DFT results

Calculations on the (01-12) Li3LaAs2 surface [P-3m1] with r2SCAN meta-GGA yield a surface energy γ of 0.7 J/m^2.

Calculations on LiCa2RhH5 [P4/mmm] with r2SCAN meta-GGA yield a rigidity modulus of 44 GPa and a Young modulus of 107 GPa.

Calculations on YFe10Ge2 [I4/mmm] with r2SCAN meta-GGA yield a highest magnetic moment on any atom of 2.87 μ_B, a saturation magnetization of 1.71 T, a magnitude of the spin polarization at the Fermi level of 35 % and an energy advantage of parallel spin alignment over the best alternative arrangement of 40 meV per magnetic atom.

With r2SCAN meta-GGA, we obtain for Ba6Ni3O10 [Imm2] (remark: the magnetic order is undecided) a net magnetization of 0.1 μ_B/atom.

With r2SCAN meta-GGA, we obtain for CaSe [P63/mmc] a formation enthalpy of -2.2 eV per atom. As measured, CaSe (Fm-3m) has a formation enthalpy of -383.1 kJ/mol (powder, 298.15 K, aqueous solution calorimetry).

Calculations on LiTmTa5 [P4mm] with r2SCAN meta-GGA (remark: 4f moments left out; the magnetic order is undecided) yield a net magnetization of 0.1 μ_B/atom.

With r2SCAN meta-GGA, we obtain for Ti2O2(BO3) [Cmcm] a computed electronic band gap of 0.0 eV.

With r2SCAN meta-GGA, we obtain for In2WN4 [I-4] a formation enthalpy of -0.1 eV per atom.

Calculations on Ba2AgC [P-1] with r2SCAN meta-GGA yield a formation enthalpy of -0.2 eV per atom.

With r²SCAN+rVV10, we obtain for Na7LiCd4SnGe3S16 [P1] a formation enthalpy of -0.9 eV per atom.

With r²SCAN+rVV10, we obtain for Mn2Rh2S5 [Cmcm] a formation enthalpy of -0.7 eV per atom.

With r2SCAN meta-GGA, we obtain for Cu2GeO5 [P21/m] a net magnetization of 0.0 μ_B/atom.

Calculations on Cr2InAs3 [P3] with r²SCAN+rVV10 yield a crystal density of 5.80 g/cm^3, an energy above the convex hull of competing phases of 206 meV/atom, a cohesive energy of 3.41 eV per atom and a DOS at EF of 0.31 per eV per atom.

With r2SCAN meta-GGA, we obtain for AuSn5Ge [Cm] a crystal density of 7.43 g/cm^3, an energy above the convex hull of competing phases of 178 meV/atom, a cohesive energy of 3.23 eV per atom and a DOS at EF of 0.40 per eV per atom.

With r2SCAN meta-GGA, we obtain for CuGa2AsSe2 [I-4m2] a formation enthalpy of -0.5 eV per atom.

Calculations on La2ScN3 [Cm] with r2SCAN meta-GGA yield a crystal density of 6.19 g/cm^3, an energy above the convex hull of competing phases of 71 meV/atom and a cohesive energy of 6.05 eV per atom.